DFT results

According to HSE06, trigonal K2TeO3 (P-3) has a calculated energy gap of 4.74 eV.
According to r2SCAN, orthorhombic BaLa6Al2ThN6 (Amm2) has an E_surf for the lowest-energy termination of the most easily formed face of 0.71 J/m² and a Φ (lowest-energy face, lowest-energy termination) of 2.00 eV.